Calculated properties

crystal  space group  functional  result
NiCuAu6  I4/mmm  DFT-r2SCAN  average Bader volume of Ni 10.7 Å3; average Bader volume of Cu 10.5 Å3; average Bader volume of Au 17.6 Å3
FeMn  Pmmn  DFT-r2SCAN  average Bader volume of Mn 12.3 Å3; average Bader volume of Fe 12.8 Å3
Sc3Sb2S  P-3m1  DFT-r2SCAN  average Bader volume of Sc 11.8 Å3; average Bader volume of Sb 36.5 Å3; average Bader volume of S 27.6 Å3
MgZrPtGa  F-43m  DFT-r2SCAN  average Bader volume of Mg 5.6 Å3; average Bader volume of Zr 14.3 Å3; average Bader volume of Pt 29.2 Å3; average Bader volume of Ga 21.3 Å3
Th<sub>2</sub>CmO<sub>6</sub>  P-3m1  DFT-r2SCAN  average Bader volume of Th 17.0 Å3; average QTAIM atomic volume of Cm 15.3 Å3; average Bader volume of O 13.1 Å3
Ga<sub>6</sub>Mn<sub>2</sub>Zr<sub>3</sub>  Pmmn  DFT-r2SCAN  average Bader volume of Zr 15.4 Å3; average Bader volume of Mn 14.1 Å3; average Bader volume of Ga 18.8 Å3
Ga<sub>7</sub>Mg<sub>12</sub>Ba<sub>2</sub>  P-3  DFT-r2SCAN  average Bader volume of Ba 28.9 Å3; average Bader volume of Mg 8.8 Å3; average Bader volume of Ga 46.6 Å3
LiK<sub>2</sub>BP<sub>2</sub>O<sub>8</sub>  P2<sub>1</sub>/c  DFT-r2SCAN  average Bader volume of K 19.7 Å3; average Bader volume of Li 3.1 Å3; average Bader volume of B 1.1 Å3; average Bader volume of P 2.8 Å3; average Bader volume of O 16.2 Å3
Mo<sub>4</sub>K<sub>5</sub>O<sub>14</sub>F  C2/c  DFT-r2SCAN  average Bader volume of K 19.5 Å3; average Bader volume of Mo 10.0 Å3; average Bader volume of O 17.4 Å3; average Bader volume of F 14.3 Å3
Li3SrMnN3  R-3  DFT-r2SCAN  average Bader volume of Li 3.1 Å3; average Bader volume of Sr 16.9 Å3; average Bader volume of Mn 10.8 Å3; average Bader volume of N 18.6 Å3
V<sub>4</sub>MnLi<sub>3</sub>O<sub>12</sub>  P1  r2SCAN+U  average Bader volume of Li 3.5 Å3; average Bader volume of Mn 9.6 Å3; average Bader volume of V 7.7 Å3; average Bader volume of O 16.2 Å3
C<sub>3</sub>H<sub>9</sub>Cl<sub>3</sub>MnN<sub>2</sub>O<sub>2</sub>  Pca2<sub>1</sub>  r2SCAN+U+rVV10  average Bader volume of N 14.2 Å3; average Bader volume of H 3.4 Å3; average Bader volume of Mn 10.9 Å3; average Bader volume of C 11.1 Å3; average Bader volume of O 18.0 Å3; average Bader volume of Cl 30.6 Å3
Nd<sub>3</sub>S<sub>2</sub>Cl<sub>5</sub>  P2<sub>1</sub>/c  r2SCAN+rVV10  average Bader volume of Nd 18.4 Å3; average Bader volume of S 27.4 Å3; average Bader volume of Cl 28.0 Å3
PaGa<sub>2</sub>NaI<sub>8</sub>  P2/m  r2SCAN+rVV10  average Bader volume of Na 10.2 Å3; average Bader volume of Ga 23.6 Å3; average Bader volume of Pa 21.1 Å3; average Bader volume of I 50.5 Å3
Bi<sub>2</sub>Sr  P2<sub>1</sub>/m  r2SCAN+rVV10  average Bader volume of Sr 20.8 Å3; average Bader volume of Bi 40.3 Å3
Ta<sub>4</sub>LaO<sub>12</sub>  Im-3m  DFT-r2SCAN  average Bader volume of La 16.9 Å3; average Bader volume of Ta 9.0 Å3; average Bader volume of O 15.2 Å3
ThSc4Mg3  P4/mmm  DFT-r2SCAN  average Bader volume of Th 42.0 Å3; average Bader volume of Sc 17.9 Å3; average Bader volume of Mg 27.5 Å3
Sn<sub>4</sub>Cu<sub>9</sub>Nd  I4/mcm  DFT-r2SCAN  average Bader volume of Nd 21.9 Å3; average Bader volume of Cu 13.6 Å3; average Bader volume of Sn 20.3 Å3
La<sub>2</sub>CaP  R-3m  r2SCAN+rVV10  average Bader volume of Ca 44.3 Å3; average Bader volume of La 33.8 Å3; average Bader volume of P 30.8 Å3
C9H11N3O3S2  P-1  r2SCAN+rVV10  average Bader volume of C 9.8 Å3; average Bader volume of H 5.5 Å3; average Bader volume of O 17.7 Å3; average Bader volume of N 13.8 Å3; average Bader volume of S 10.3 Å3
MnCuZn2  P4/mmm  DFT-r2SCAN  average Bader volume of Mn 13.2 Å3; average Bader volume of Cu 12.8 Å3; average Bader volume of Zn 13.8 Å3
VLaF<sub>5</sub>  C2/c  r2SCAN+U  average Bader volume of La 18.8 Å3; average Bader volume of V 10.7 Å3; average Bader volume of F 16.9 Å3
Sc<sub>2</sub>Ca<sub>2</sub>Sb<sub>2</sub>O  I4/mmm  DFT-r2SCAN  average Bader volume of Ca 14.9 Å3; average Bader volume of Sc 12.1 Å3; average Bader volume of Sb 45.5 Å3; average Bader volume of O 14.1 Å3
Pb<sub>3</sub>Se<sub>2</sub>O<sub>6</sub>I<sub>2</sub>  C2/c  DFT-r2SCAN  average Bader volume of Pb 23.0 Å3; average Bader volume of Se 17.5 Å3; average Bader volume of I 45.8 Å3; average Bader volume of O 15.0 Å3
CaCo4Sn12  Im-3  DFT-r2SCAN  average Bader volume of Ca 15.2 Å3; average Bader volume of Co 15.4 Å3; average Bader volume of Sn 25.9 Å3
Zn<sub>6</sub>RuNiSr<sub>2</sub>  R-3m  DFT-r2SCAN  average Bader volume of Sr 20.4 Å3; average Bader volume of Ni 16.7 Å3; average Bader volume of Ru 25.1 Å3; average Bader volume of Zn 19.9 Å3
Hf3Co2Pd  P4/mmm  DFT-r2SCAN  average Bader volume of Hf 14.2 Å3; average Bader volume of Co 17.9 Å3; average Bader volume of Pd 21.5 Å3
AlNi<sub>12</sub>Zr<sub>3</sub>  P4/mmm  DFT-r2SCAN  average Bader volume of Zr 11.9 Å3; average Bader volume of Ni 13.0 Å3; average Bader volume of Al 5.5 Å3
NiAs-type chromium monotelluride  -  DFT-r2SCAN  average Bader volume of Cr 13.7 Å3; average Bader volume of Te 33.8 Å3
Tl<sub>2</sub>PtC<sub>4</sub>N<sub>4</sub>  P2<sub>1</sub>/c  DFT-r2SCAN  average Bader volume of Tl 30.8 Å3; average Bader volume of Pt 19.7 Å3; average Bader volume of C 11.5 Å3; average Bader volume of N 21.3 Å3
CmO<sub>2</sub>  Fm-3m  DFT-r2SCAN  average QTAIM atomic volume of Cm 15.0 Å3; average Bader volume of O 12.4 Å3
AgLa<sub>2</sub>KS<sub>4</sub>  Cmcm  r2SCAN+rVV10  average Bader volume of K 21.6 Å3; average Bader volume of Ag 20.5 Å3; average Bader volume of La 21.1 Å3; average Bader volume of S 32.1 Å3